Calculated properties

Compound; Symmetry; System; Theory; Remark; Result
MoReS₂Se₂; Pm; -; r²SCAN+D3(BJ); -; density of electronic states g(E) within roughly 0.2 eV on either side of the Fermi level 0.485 states/eV per atom
BaSrIn; F4̄3m; -; mTASK; -; "density of electronic states g(E) within roughly 0.2 eV on either side of the Fermi level 1.399 states/eV per atom; average Fermi velocity 2.115 10⁵ m/s"
YZnNiGe₂(100) surface; I4̄m2; 4.0 Å film; DFT (r2SCAN); doubtful; density of electronic states g(E) within roughly 0.2 eV on either side of the Fermi level 0.326 states/eV per atom
ScPt; -; (110) film, about 14 Å thick, with Ir for the outermost Pt; GAM; -; density of electronic states g(E) within roughly 0.2 eV on either side of the Fermi level 0.654 states/eV per atom